Simulation summary

Formula & Symmetry & Case & Method & Remark & Result \\
\hline
Nb₄N₃ & I4/mmm, No. 139 & aluminum-on-niobium substitution, lowest-energy inequivalent site & r²SCAN & not checked against measurements & defect formation energy of dissolved Al, chemical potentials fixed by bulk Al and bulk Nb 0.86 eV \\
amorphous In-Zn-O with In:Zn = 1:1 & - & O atom (neighbours Zn at 1.92 Å (which has 4 O), Zn at 1.92 Å (4 O), In at 2.24 Å (5 O), In at 2.44 Å (6 O)), melt-quench model no. 2, without defects, 1 eV smearing, energy calibration from the experimental ZnO peak position & r2SCAN with a full core hole & such values missed their lab check; a learned potential made the glass & O K-edge onset energy (σ = 0.25 Mb) 531.72 eV; spectral centroid Ec of the oxygen K-edge absorption in the range 528 to 548 eV 538.37 eV; energy position of peak 1 of 3 in the O K-edge X-ray absorption near-edge structure 533.6 eV; E_peak (O K-edge XAS, 2nd of 3 peaks) 535.6 eV; hν at O K-edge XAS peak 3 of 3 545.1 eV \\
diamond cubic Si & - & carbon at an interstitial site neighboring antimony at a substitutional site, charge -1, Cs symmetry, local vibrational mode: the highest of 3 & RPBE at r2SCAN's lattice & - & harmonic frequency calculated in the 64-atom host supercell with one k-point 1026 cm⁻¹ \\
beta-ZrF₄ (100) & - & reaction Zr* + 4 F* + 2 SiBr4(g) → Zr vacancy + ZrF2Br2(g) + 2 SiFBr3(g) at a top Zr atom (originally bonded to 6 F), 1.54 nm² supercell & r2SCAN+rVV10 & this method missed its lab check on which materials etch & overall reaction energy, normalized per atom removed 2.71 eV \\
amorphous Si₃N₄ surface with 4.3 NH₂ nm⁻² and 4.3 NH nm⁻² & - & reaction [C5H7O2]* + HfCp(OMe)3 → OMe* + [C5H7O2]Hf(C5H5)(OMe)2 (HfCp(OMe)3 = (cyclopentadienyl)trimethoxohafnium) at a full inhibitor layer of acetylacetone (enol) (bound by Hacac + NH2* → C5H7O2* + NH3; 3.4 per nm²), surface cell area 1.16 nm² & optB88-vdW//r2SCAN+rVV10 & not checked against measurements; from a constrained structure, not a true saddle; its edge-sharing tetrahedra may be unusually reactive; one patch of a glass that a learned potential made; the slab has a lower form & transition-state energy relative to the separated reactants 3.35 eV; activation barrier from the adsorbed state 4.45 eV \\
ZrO₂ (Pca2₁) doped with Si at 6.25% of the cation sublattice & - & biaxially strained (-2%) (001) film, one Zr₃₀Si₂O₆₄ special quasi-random supercell, monodomain state, direction 1 the long axis and direction 3 the polar axis, with P measured from fluorite & r²SCAN & not checked against measurements; functionals disagree widely & 33 component of the piezoelectric stress tensor e -1.01 C/m² \\
HfO₂ with the monoclinic P21/c structure and 12.5% cationic substitution by Si & - & zero stress, one Hf₂₈Si₄O₆₄ special quasirandom structure (SQS) & GGA-PBEsol & not checked against measurements; the monoclinic phase is strongly distorted & theoretical VBM–CBM gap (counting any defect levels) 4.05 eV \\
TaC & Fm3̄m, No. 225 & oxygen at an interstitial site, ground-state configuration, O adjacent to 1 C, O₂ gas as the O reservoir & r2SCAN+rVV10 on rescaled r2SCAN geometries & not checked against measurements & dissolution energy neglecting zero-point vibrations 1.92 eV; energy of solution corrected for zero-point vibrations using r2SCAN frequencies 1.99 eV \\